Calculated properties

Within HSE06 on r2SCAN geometries, an O atom (bonded to 1 In and 2 Ga; 3.15 Å from the defect) at interstitial H (charge -1; as a hydroxyl; nearest metals Ga at 2.4 Å, Zn at 2.5 Å, Zn at 2.5 Å, In at 2.6 Å and In at 3.1 Å) in amorphous InGaZnO4 of low density (5.24 g/cm³) (remark: such values missed their lab check; a learned potential made the glass; metals trap two of the electrons, and in HSE06 such forms are almost never as stable as charge +1; includes a lasting rearrangement of the glass) is found to have a quadrupole coupling C_Q of ¹⁷O of 4.51 MHz.

Within r2SCAN meta-GGA, an O atom (bonded to 3 In and 1 Ga; 2.63 Å from the defect) at interstitial H (charge +1; as a hydroxyl; nearest metals Zn at 2.4 Å, In at 2.5 Å, In at 2.6 Å, In at 2.7 Å and In at 2.7 Å) in a-In–Ga–Zn–O with cation ratio In:Ga:Zn = 4:1:1 (remark: such values missed their lab check; a learned potential made the glass) is found to have a quadrupole coupling C_Q of ¹⁷O of 2.76 MHz and a field-gradient asymmetry η of 0.72.

An O atom (bonded to 1 In and 3 Zn; 3.94 Å from the defect) at an O vacancy (charge +2; the missing O was bonded to 1 In, 1 Ga and 2 Zn; nearest metals Zn at 2.3 Å, In at 2.7 Å, Zn at 2.7 Å, Ga at 2.9 Å and Ga at 3.3 Å) in a-In–Ga–Zn–O with cation ratio In:Ga:Zn = 3:1:2 was studied in HSE06 on r2SCAN geometries (remark: such values missed their lab check; a learned potential made the glass), where its quadrupole coupling C_Q of ¹⁷O equals 2.19 MHz.

Within HSE06 on r2SCAN geometries, an O atom (bonded to 1 In and 3 Zn at 1.90 to 2.27 Å) in amorphous In-Zn mixed oxide with a molar In-to-Zn ratio of 1:1 (defect-free quenched configuration #1) (remark: such values missed their lab check; a learned potential made the glass) is found to have a quadrupole coupling C_Q of ¹⁷O of 3.76 MHz.

An O atom (of a hydroxyl; neighbours Ga at 1.85 Å (which has 4 O), In at 2.10 Å (5 O); H at 0.997 Å; 1.0 Å from the defect) at interstitial H (charge -1; as a hydroxyl; nearest metals Ga at 2.5 Å, In at 2.7 Å, In at 3.0 Å, In at 3.0 Å and In at 3.3 Å) in a-In–Ga–Zn–O with cation ratio In:Ga:Zn = 3:1:1 was studied in r2SCAN meta-GGA (remark: such values missed their lab check; a learned potential made the glass; it may ionize in a larger cell; metals trap two of the electrons, and in HSE06 such forms are almost never as stable as charge +1; includes a lasting rearrangement of the glass), where its quadrupole coupling C_Q of ¹⁷O equals 7.44 MHz and its field-gradient asymmetry η equals 0.49.

An O atom (bonded to 4 In; 3.35 Å from the defect) at interstitial H (charge -1; as H on metal; nearest metals In at 1.8 Å, In at 1.9 Å, In at 3.2 Å, In at 3.3 Å and In at 3.4 Å) in In₂O₃ with an amorphous structure was studied in LAK on r2SCAN geometries (remark: such values missed their lab check; a learned potential made the glass; usually not the lowest form at this charge; includes a lasting rearrangement of the glass), where its quadrupole coupling C_Q of ¹⁷O equals -4.04 MHz.

Within HSE06 on r2SCAN geometries, an O atom (bonded to 2 In, 1 Ga and 1 Zn; 3.96 Å from the defect) at interstitial H (charge -1; as H on metal; nearest metals In at 1.7 Å, Ga at 2.5 Å, Ga at 2.6 Å, Zn at 3.2 Å and Ga at 3.3 Å) in a-In–Ga–Zn–O with cation ratio In:Ga:Zn = 2:2:1 (remark: such values missed their lab check; a learned potential made the glass; usually not the lowest form at this charge; includes a lasting rearrangement of the glass) is found to have a quadrupole coupling C_Q of ¹⁷O of -2.82 MHz.

Within HSE06 on r2SCAN geometries, an O atom (bonded to 2 Ga and 1 Zn at 1.80 to 1.95 Å) in a-In–Ga–Zn–O with cation ratio In:Ga:Zn = 1:2:1 (defect-free quenched configuration #3) (remark: such values missed their lab check; a learned potential made the glass) is found to have a quadrupole coupling C_Q of ¹⁷O of 5.37 MHz.

An O atom (bonded to 2 Ga and 1 Zn at 1.84 to 1.97 Å) (the lower in coupling of 2 such) in a-In–Ga–Zn–O with cation ratio In:Ga:Zn = 1:3:2 (defect-free quenched configuration #3) was studied in r2SCAN with semicore states (remark: such values missed their lab check; a learned potential made the glass), where its quadrupole coupling C_Q of ¹⁷O equals 4.35 MHz.

An O atom (bonded to 1 In, 1 Ga and 2 Zn at 1.89 to 2.19 Å) in a-In–Ga–Zn–O with cation ratio In:Ga:Zn = 2:1:2 (defect-free quenched configuration #4) was studied in r2SCAN with semicore states (remark: such values missed their lab check; a learned potential made the glass), where its quadrupole coupling C_Q of ¹⁷O equals 3.36 MHz.

An O atom (bonded to 3 Ga at 1.83 to 1.99 Å) (the lower in coupling of 2 such) in Ga₂O₃ with an amorphous structure (defect-free quenched configuration #4) was studied in HSE06 on r2SCAN geometries (remark: such values missed their lab check; a learned potential made the glass), where its quadrupole coupling C_Q of ¹⁷O equals 5.16 MHz.

An O atom (bonded to 1 In, 1 Ga and 2 Zn at 1.90 to 2.35 Å) in amorphous In-Ga-Zn oxide (In:Ga:Zn = 5:1:3) (defect-free, quenched sample 1) was studied in r2SCAN with semicore states (remark: such values missed their lab check; a learned potential made the glass), where its quadrupole coupling C_Q of ¹⁷O equals -1.98 MHz.

An O atom (bonded to 3 In; 2.85 Å from the defect) at interstitial H (charge -1; as H on metal; nearest metals In at 1.8 Å, In at 2.0 Å, Ga at 2.8 Å, In at 3.0 Å and Ga at 3.1 Å) in amorphous In-Ga mixed oxide with a molar In-to-Ga ratio of 3:1 was studied in HSE06 on r2SCAN geometries (remark: such values missed their lab check; a learned potential made the glass; usually not the lowest form at this charge), where its quadrupole coupling C_Q of ¹⁷O equals 2.19 MHz.

Within r2SCAN with semicore states, an O atom (bonded to 2 In and 2 Zn at 1.98 to 2.13 Å) in amorphous In-Ga-Zn oxide (In:Ga:Zn = 1:1:2) (defect-free, quenched sample 2) (remark: such values missed their lab check; a learned potential made the glass; the sign means little, as η is near 1) is found to have a quadrupole coupling C_Q of ¹⁷O of 1.71 MHz.

Within r2SCAN meta-GGA, an O atom (bonded to 1 In, 1 Ga and 1 Zn; 3.55 Å from the defect) at an O vacancy holding one H (charge +1; as H on metal; the missing O was bonded to 1 Ga and 2 Zn; nearest metals Zn at 1.9 Å, Ga at 1.9 Å, Zn at 2.3 Å, Zn at 3.5 Å and In at 3.6 Å) in amorphous In-Ga-Zn oxide (In:Ga:Zn = 1:1:4) (remark: such values missed their lab check; a learned potential made the glass) is found to have a quadrupole coupling C_Q of ¹⁷O of 5.03 MHz and a field-gradient asymmetry η of 0.46.

An O atom (bonded to 1 In, 1 Ga and 1 Zn; 2.84 Å from the defect) at an O vacancy holding two H (charge +2; as one H on metal and a hydroxyl; the missing O was bonded to 1 Ga and 3 Zn; nearest metals Ga at 1.8 Å, Zn at 2.1 Å, Zn at 2.3 Å, Zn at 2.8 Å and Zn at 3.3 Å) in a-In–Ga–Zn–O with cation ratio In:Ga:Zn = 1:3:6 was studied in r2SCAN meta-GGA (remark: such values missed their lab check; a learned potential made the glass; the structure isn't a minimum in HSE06), where its quadrupole coupling C_Q of ¹⁷O equals 5.43 MHz and its field-gradient asymmetry η equals 0.65.

Within r2SCAN meta-GGA, an O atom (bonded to 4 Zn; 3.94 Å from the defect) at interstitial H (charge -1; as H on metal; nearest metals Zn at 1.7 Å, Zn at 1.8 Å, Zn at 2.6 Å, Zn at 3.3 Å and Zn at 3.3 Å) in amorphous Ga-Zn mixed oxide with a molar Ga-to-Zn ratio of 1:5 (remark: such values missed their lab check; a learned potential made the glass; usually not the lowest form at this charge) is found to have a quadrupole coupling C_Q of ¹⁷O of 2.64 MHz and a field-gradient asymmetry η of 0.17.

An O atom (bonded to 2 Ga and 1 Zn at 1.81 to 1.95 Å) in a-In–Ga–Zn–O with cation ratio In:Ga:Zn = 2:3:1 (defect-free quenched configuration #2) was studied in r2SCAN with semicore states (remark: such values missed their lab check; a learned potential made the glass), where its quadrupole coupling C_Q of ¹⁷O equals 4.21 MHz.

An O atom (bonded to 1 In and 2 Ga; 2.85 Å from the defect) at interstitial H (charge -1; as a hydroxyl; nearest metals Zn at 2.3 Å, Ga at 2.5 Å, Zn at 2.6 Å, In at 2.8 Å and Zn at 2.9 Å) in a-In–Ga–Zn–O with cation ratio In:Ga:Zn = 4:2:3 was studied in LAK on r2SCAN geometries (remark: such values missed their lab check; a learned potential made the glass; it may ionize in a larger cell; metals trap two of the electrons, and in HSE06 such forms are almost never as stable as charge +1; includes a lasting rearrangement of the glass), where its quadrupole coupling C_Q of ¹⁷O equals 5.70 MHz.

An O atom (bonded to 2 In and 2 Ga at 1.86 to 2.52 Å) in amorphous In-Ga mixed oxide with a molar In-to-Ga ratio of 1:1 (defect-free quenched configuration #2) was studied in r2SCAN with semicore states (remark: such values missed their lab check; a learned potential made the glass), where its quadrupole coupling C_Q of ¹⁷O equals 4.37 MHz.

An O atom (bonded to 2 In and 2 Ga at 1.84 to 2.64 Å) in amorphous In-Ga mixed oxide with a molar In-to-Ga ratio of 1:5 (defect-free quenched configuration #2) was studied in HSE06 on r2SCAN geometries (remark: such values missed their lab check; a learned potential made the glass; the sign means little, as η is near 1), where its quadrupole coupling C_Q of ¹⁷O equals -3.07 MHz.

An O atom (bonded to 3 In and 1 Ga; 2.86 Å from the defect) at an O vacancy (charge 0; the missing O was bonded to 4 In; nearest metals In at 1.7 Å, In at 2.3 Å, In at 2.6 Å, In at 2.7 Å and Ga at 3.4 Å) in amorphous In-Ga-Zn oxide (In:Ga:Zn = 10:1:1) was studied in LAK on r2SCAN geometries (remark: such values missed their lab check; a learned potential made the glass; it may ionize in a larger cell), where its quadrupole coupling C_Q of ¹⁷O equals 0.98 MHz.

An O atom (bonded to 1 Ga and 3 Zn at 1.88 to 2.06 Å) in a-In–Ga–Zn–O with cation ratio In:Ga:Zn = 2:1:3 (defect-free quenched configuration #1) was studied in r2SCAN with semicore states (remark: such values missed their lab check; a learned potential made the glass), where its quadrupole coupling C_Q of ¹⁷O equals -1.50 MHz.